Calculated properties

Task: estimate the RPBE on r2SCAN geometries result for substitutional vanadium on an zirconium site in a-ZrB2 (mean over sites) (remark: not checked against measurements; a learned potential made the glass; sites were chosen for an easy hop of the host's atom).
Answer: barrier to hop into a neighbouring Zr vacancy 1.55 eV

Task: estimate the PBEsol on r2SCAN geometries result for Pt on Zr's site in amorphous ZrB2 (mean over sites) (remark: not checked against measurements; a learned potential made the glass; some hops end in hardly any well; sites were chosen for an easy hop of the host's atom).
Answer: barrier to hop into a neighbouring Zr vacancy 1.19 eV

Q: What does RPBE on r2SCAN geometries give for substitutional tin on an zirconium site in a-ZrB2 (mean over sites) (remark: not checked against measurements; a learned potential made the glass; some hops end in hardly any well; sites were chosen for an easy hop of the host's atom)?
A: The barrier to hop into a neighbouring Zr vacancy is 0.71 eV.